Simulation summary

Crystal  Space group  Method  Remark  Enthalpy of mixing ΔH_mix from the Pm-3m end members CsCdBr3 and CsCdI3 [meV atom⁻¹]
CsCdI2Br  #123  DFT (PBEsol)  doubtful: the cell and its end members may not have kept one structure  6.332
CsCdIBr2  #123  WC  doubtful: it includes the strain energy of another functional's geometry  9.230